formula, case, method, ¹⁴N nuclear quadrupole coupling constant [MHz], Voronoi spin population of the atom [electrons]
c-boron nitride, "carbon–carbon defect pair (C_B–C_B), charge +1, spin 1/2, about Cs symmetry, nucleus: N with 1 C at 1.45 Å and 3 B at 1.57 to 1.60 Å, 1.45 Å from the atom with the most spin", r²SCAN on HSE06 geometries, 2.48, 0.006